InAl4N2P3 (11-20) surface [R3m], t_film = 7.3 Å by DFT (PBEsol) -> IP 5.37 eV
ordered PbS0.2Te0.8 (010) surface [C2/m], t_film = 9.0 Å by hybrid DFT (HSE06) -> IP 4.90 eV
K2NiF4-type Rb2NiF4, neutral Rb-site vacancy (VRb), calculated in a cell of 28 atoms by DD-RSH-CAM -> total spin moment ms of the cell 1 Bohr magnetons
HfFePtAl [F-43m], Ga substituting for Al (GaAl), substitution level 1/8 by r2SCAN+rVV10 -> substitution energy 0.51 eV
RbAgS3 (001) surface [C2/c], t_film = 14.0 Å by HISS -> E_vac − E_CBM 2.39 eV
V2CdBr6, 2D sheet by vdW-DF-cx -> calculated largest energy gap near the Fermi level 1.242 eV, calculated HOMO-LUMO gap 1.242 eV
PtAu [P4/nmm], neutral Pt-site vacancy (VPt), 36-atom cell, Pt-rich growth conditions by SG4 (remark: doubtful: it includes the strain energy of another functional's geometry) -> energy of formation 1.40 eV
Ti6PtSn [Pm-3], Au substituting for Pt (AuPt), substitution level 1/4 by r2SCAN+SOC -> substitution energy 0.93 eV
Ti2VC [P63/mmc], neutral vanadium on the Ti site, calculated in a cell of 32 atoms by DFT (r2SCAN) (remark: doubtful: the cells may differ in a second way, such as a distortion that only some of them made, so their differences needn't come from the stated change) -> electronic DOS in a window of about ±0.4 eV centered on the Fermi energy 0.910 states/eV per atom
CoTe [P4/nmm] by r2SCAN+rVV10 -> electronic DOS in a window of about ±0.4 eV centered on the Fermi energy 0.833 states/eV per atom
TaNb2MoC2 [P3m1], B substituting for C (BC) (next to 6 Nb), substitution level 1/8 by hybrid DFT (HSE06) -> electronic DOS in a window of about ±0.4 eV centered on the Fermi energy 0.259 states/eV per atom
CsTe [Pbam], Se substituting for Te, 1 in 16 by DFT (r2SCAN) -> substitution energy -0.07 eV
InGaB2As4 [P1] by HISS -> calculated Eg (direct) 1.140 eV, hole effective mass (harmonic mean over directions) 0.199 mₑ
MnAl6 [Cmcm] by HSEsol -> electronic DOS in a window of about ±0.4 eV centered on the Fermi energy 0.211 states/eV per atom
CrMnRh4Al2 [P4/mmm], Ni substituting for Cr, 1 in 4 by DFT (r2SCAN) -> substitution energy 0.17 eV
In5Ga2P4As3 [Cm], S substituting for P (SP) (site 3 of 4), substitution level 1/12 by DFT (r2SCAN) (remark: doubtful) -> substitution energy 0.08 eV